formula, case, method, remark, result
H-decorated O vacancy near the interface of amorphous HfO₂ on amorphous SiO₂, 0.3 Å into the amorphous HfO2 from interface 1, HSE06, one site in one model; the passivant doesn't stay bonded at the defect, "spin-only total magnetic moment of the supercell, charge state +2 1 Bohr magnetons; nearest-neighbor distance of the H atom, to O, charge state +2 0.970 Å; IAO charge of the H atom, charge state +2 0.40 e; highest Hirshfeld atomic spin density, on Hf, q = +2 0.21 Bohr magnetons"
K adsorbed on free-standing single-layer InSe, -, HSE06, "such sites, shapes and spins missed their lab check", "total spin moment, charge state +1 0.0 Bohr magnetons; nearest-neighbor distance of the K atom (to Se) in the +1 charge state 3.36 Å; z(K) − z(outer atomic plane), charge state q = +1 2.41 Å; atomic charge of K by Bader partitioning, total charge +1 0.90 e; total spin moment, charge state -1 0.0 Bohr magnetons; nearest-neighbor distance of the K atom (to Se) in the -1 charge state 3.17 Å"
Sb on S's site in free-standing monolayer 2H-MoS2, -, HSE06, "such sites, shapes and spins missed their lab check", "total spin moment, charge state -1 0.0 Bohr magnetons; nearest-neighbor distance of the Sb atom (to Mo) in the -1 charge state 2.73 Å; atomic charge of Sb by Bader partitioning, total charge -1 0.13 e"
oxygen vacancy near the a-Al₂O₃/a-InGaZnO₄ interface, "2.0 Å into the amorphous Al2O3 from interface 2, at a site bonded to 2 Al", HSE06, one site in one model, "spin-only total magnetic moment of the supercell, charge state +2 0.00 Bohr magnetons; shortest Al–Al internuclear distance across the vacancy with defect charge q = +2 5.33 Å"